Computed values

DFT-r2SCAN predicts that interstitial C paired with Mn substituting for Cu in Cu (Fm-3m) (supercell, N_sites = 108) (remark: not checked against measurements; only an order of magnitude, with no vibrational entropy) has a base-10 logarithm of the mass-action constant for pair formation at 100 °C (dilute solution, concentrations per host atom) of 6.0 and a base-10 logarithm of the mass-action constant for pair formation at 400 °C (dilute solution, concentrations per host atom) of 3.7.